PET-OMAD-S (machine-learned potential) run on monoclinic InGaB6N4P4 [Cm] (remark: doubtful: the cell and its end members may not have kept one structure) finished: GaB3N2P2–InB3N2P2 mixing energy (Cm endmembers as reference) = 15.23 meV per atom